gas-phase reaction Si(OCH3)3(CH2CH2CH3) + cyclo[OSiH2OSiH2OSiH2OSiH2] → Si(OCH3)2(CH2CH2CH3)(OSiH2OSiH2OSiH2OSiH2OCH3), second reactant: a molecular model of a siloxane ring of four Si; surface modeled: silica
functional: PBE0-D3(BJ)//ωB97X-D3(BJ)
remark: not checked against measurements
298 K activation enthalpy for the singlet channel measured from the separated-reactant asymptote: 74.3 kJ mol⁻¹

gas-phase reaction B(OiPr)3 → B(OH)(OiPr)2 + propene
functional: ωB97M(2)//PBE0-D3(BJ)
remark: not checked against measurements
enthalpy of activation at 298 K (one step): 263.0 kJ mol⁻¹

gas-phase reaction Zr(MeCp)2Me(OMe) + H2O → Zr(MeCp)2(OH)(OMe) + CH4
functional: PBE0-D3(BJ)
remark: not checked against measurements; the barrier from the reactants' complex may be much higher
apparent enthalpy barrier of the single step at 298 K, relative to infinitely separated reactants: 39.4 kJ mol⁻¹
activation entropy ΔS‡ at 298 K and 1 bar, elementary step, referenced to the isolated reactants: -170 J/(mol K)

gas-phase reaction Ta(CH3)3Cl2 → Ta(CH2)(CH3)Cl2 + CH4
functional: r2SCAN-D4//PBE0-D3(BJ)
remark: the same calculation in ωB97M-V missed its lab check on main-group barriers
activation enthalpy at 298 K (one step): 152.2 kJ mol⁻¹

gas-phase reaction Mo(OtBu)4 → Mo(OH)(OtBu)3 + Me2C=CH2
functional: r2SCAN-D4//ωB97M-V
remark: not checked against measurements; the functionals disagree widely; a ground state's spin is unsure; the program warned about an electronic state; the products need a change of spin
enthalpy of activation at 298 K (one step): 167.8 kJ mol⁻¹

gas-phase ligand-exchange reaction Si(OCH<sub>3</sub>)<sub>4</sub> + BH<sub>3</sub> → SiH(OCH<sub>3</sub>)<sub>3</sub> + BH<sub>2</sub>OCH<sub>3</sub>
functional: ωB97M-V//ωB97X-D3(BJ)
remark: not checked against measurements
298 K activation enthalpy for the singlet channel measured from the separated-reactant asymptote: 6.5 kJ mol⁻¹

the gas-phase ligand exchange Nb(CH3)3Cl2 + Si2H6 → NbH(CH3)2Cl2 + CH3SiH2SiH3
functional: PW6B95-D3(BJ)//ωB97X-D3(BJ)
remark: not checked against measurements
298 K activation enthalpy for the singlet channel measured from the separated-reactant asymptote: 95.7 kJ mol⁻¹

gas-phase reaction SiMe3(NHSiMe3) + H2O → SiMe3(OH) + SiMe3(NH2)
functional: ωB97M(2)//PBE0-D3(BJ)
remark: not checked against measurements; the barrier from the reactants' complex may be much higher
apparent enthalpy barrier of the single step at 298 K, relative to infinitely separated reactants: 113.5 kJ mol⁻¹

the gas-phase protolysis Ir(acac)(CO)2 + HCl → IrCl(CO)2 + Hacac, Hacac: acetylacetone (enol), acac: acetylacetonate
functional: PBE0-D3(BJ)//ωB97X-D3(BJ)
remark: the same calculation in ωB97M-V missed its lab check on activation energies; the saddle lies below the separated products
298 K activation enthalpy for the singlet channel measured from the separated-reactant asymptote: 62.7 kJ mol⁻¹

gas-phase reaction Rh(Me-amd)(C2H4)2 + NH3 → Rh(NH2)(C2H4)2 + HMe-amd, Me-amd: N,N'-dimethylacetamidinato
functional: r2SCAN-D4//PBE0-D3(BJ)
remark: not checked against measurements; the saddle lies below the separated products; the barrier from the reactants' complex may be much higher
apparent enthalpy barrier of the single step at 298 K, relative to infinitely separated reactants: -10.6 kJ mol⁻¹

gas-phase reaction SiF3CH3 → CH3F + SiF2
functional: r2SCAN+rVV10//PBE0-D3(BJ)
remark: the same calculation in ωB97M-V missed its lab check on main-group barriers
activation enthalpy at 298 K (one step): 498.6 kJ mol⁻¹

gas-phase reaction Ir(acac)(COD) + SiH<sub>4</sub> → IrH(SiH<sub>3</sub>)(acac)(COD), acac: acetylacetonate, cod: 1,5-cyclooctadiene
functional: PBE0-D3(BJ)//ωB97X-D3(BJ)
remark: the same calculation in ωB97M-V missed its lab check on activation energies
298 K activation enthalpy for the singlet channel measured from the separated-reactant asymptote: 19.7 kJ mol⁻¹

gas-phase reaction Hf(NHtBu)4 → Hf(NH2)(NHtBu)3 + Me2C=CH2
functional: PBE0-D3(BJ)
remark: not checked against measurements
enthalpy of activation at 298 K (one step): 281.5 kJ mol⁻¹
one-step activation entropy at 298 K and 1 bar: 2 J/(mol K)

gas-phase reaction Sr(NMe2)2 → SrH(NMe2) + MeN=CH2
functional: CCSD(T)//PBE0-D3(BJ)
remark: not checked against measurements; the saddle lies below the separated products
enthalpy of activation at 298 K (one step): 89.9 kJ mol⁻¹

the gas-phase reaction S(OiPr)2 → S(OH)(OiPr) + propene
functional: PBE0-D3(BJ)
remark: not checked against measurements
enthalpy of activation at 298 K (one step): 210.2 kJ mol⁻¹
one-step activation entropy at 298 K and 1 bar: 20 J/(mol K)

gas-phase reaction Al(N(CH3)2)2F → AlH(N(CH3)2)F + CH3NCH2
functional: r2SCAN+rVV10//PBE0-D3(BJ)
remark: the same calculation in ωB97M-V missed its lab check on main-group barriers; the saddle lies below the separated products
activation enthalpy at 298 K (one step): 156.6 kJ mol⁻¹